Computed values

According to optB86b-vdW, TlOCl (R-3m) has a density of 7.36 g/cm³ and an energy above competing phases of 11 meV/atom. At the PBEsol, quasi-harmonic to first order level, CuAlPN3 (C2221) shows a mean linear thermal expansion at 300 K by PBEsol of 5.1 10⁻⁶/K, a mean linear thermal expansion from 300 to 1000 K by PBEsol of 6.8 10⁻⁶/K, a mean Grüneisen parameter at 300 K by PBEsol of 1.22 and a thermal pressure coefficient at 300 K by PBEsol of 3.26 MPa/K. At the an independent-particle absorption spectrum (r2SCAN, shifted to HSE06's gap) level, RbCd(CO3)F (P-6c2) (gap: HSE06, wavelength: 589, thickness: 500) shows a calculated height of the onset of absorption above the band gap of 0.79 eV, a spread of the onset of absorption between polarisations of 0.07 eV, an absorption coefficient at 589 nm of 0.00 per μm, a limiting solar efficiency of a film 500 nm thick of 0.0 %, a refractive index at 589 nm of 1.61 and a birefringence at 589 nm of 0.116. At the r2SCAN+U level, Co3ReO6 (P-1) shows a calculated least direct gap of 0.34 eV. At the r2SCAN level, EuGa2 (Cmmm) shows a net magnetic moment of 2.35 μB per atom. At the PBE level, D03 TaW3 shows a volume of 16.5 Å³ per atom. At the PBEsol+DMFT at 600 K, paramagnetic level, FeRuO3F2 (Cc) (double counting: following, kelvin: 600) shows a gap of the paramagnet by DMFT of 0.0 eV, a paramagnet's largest lasting local moment along one axis by DMFT of 4.6 μB and a largest instantaneous local moment along one axis by DMFT of 4.68 μB. At the r2SCAN level, PaAs2 (P4/nmm) shows a bulk modulus of 116 GPa. At the PBE level, Rb2MgPb4 (Cmc21) shows a formation energy of -0.14 eV per atom. According to HSE06 with spin-orbit coupling, CuPt-ordered In0.5Ga0.5P (R3m) has an excess of the least direct gap over the band gap by HSE06 with spin-orbit coupling of 0.00 eV and a narrowing of HSE06's band gap by spin-orbit coupling of 0.04 eV. At the PBEsol+DMFT at 600 K, paramagnetic level, CrRh (P63/mmc) (kelvin: 600) shows a paramagnet's gap by DMFT of 0.0 eV. At the r2SCAN level, Gd2MgCu2 (P4/mbm) shows a net magnetic moment of 3.12 μB per atom. According to r2SCAN+rVV10, ThOs (P63/mmc) has a formation energy of 0.17 eV per atom. At the r2SCAN+rVV10 level, Gd2SnI2 (P-3m1) shows a density of 6.34 g/cm³, an energy above competing phases of -19 meV/atom and a cohesive energy of 4.27 eV/atom. At the PBE level, CrGeS3 (R-3) shows a calculated least direct gap of 1.43 eV. According to HSE06, BaSiAs2 (I-42d) has a calculated band gap of 1.09 eV. At the r2SCAN level, Fe2SiSe4 (P-42m) shows a volume of 23.4 Å³ per atom. According to r2SCAN+U, CsCoO(BO3) (P1) has a volume of 17.6 Å³ per atom. According to r2SCAN, ScZr2H5 (P3m1) has a net magnetic moment of 0.00 μB per atom. At the r2SCAN+U level, NaV2O5 (C2/m) shows a net magnetic moment of 0.00 μB per atom. At the r2SCAN level, CsBH4 (F-43m) shows a Bader charge of H of -0.67 e. According to PBE, cesium iodide (F-43m) has a formation energy of -1.48 eV per atom. In the lab, CsI (Pm-3m) shows a formation enthalpy of -346.6 kJ/mol (298 K). According to r2SCAN+rVV10, NaFeP (P4/nmm) has a density of 3.62 g/cm³, an energy above competing phases of -44 meV/atom and a cohesive energy of 3.67 eV/atom. According to r2SCAN, Sr2ScRuO6 (C2/m) has a volume of 12.7 Å³ per atom.